We ran ωB97M(2)//PBE0-D3(BJ) on the gas-phase reaction GaH2(OH) → GaH + H2O (remark: not checked against measurements) and found that its single-step barrier height in enthalpy at 298 K is 249.3 kJ/mol.

When Al3CuLa (I4mm) (cell and coordinates from the r²SCAN meta-GGA) is calculated with HSE06, the average Fermi velocity is 8.88 ×10⁵ m/s.

When cation-codoped polar orthorhombic HfO2 containing Sc (3.12% of cation sites) and Ta (3.12% of cation sites) (zero pressure, one Hf30ScTaO64 SQS) is calculated with r2SCAN+rVV10 (remark: not checked against measurements), the one third of the trace of the optical dielectric tensor is 4.77.

When a single rhodium adatom at the B-type step edge, with its triangular microfacet, on ruthenium (0001) is calculated with RPBE, the ΔE(terrace → step foot) is -0.556 eV.